Calculated properties

| Compound | Theory | Remark | Ead, free-atom reference (negative for exothermic adsorption) [eV] |
|---|---|---|---|
| lone W adatom on 1.5% biaxially compressed Au(111) | r2SCAN+rVV10 | this method missed its lab check on metal adatoms; the adatom is metastable, as it's lower once it enters or rearranges the surface | -3.025 |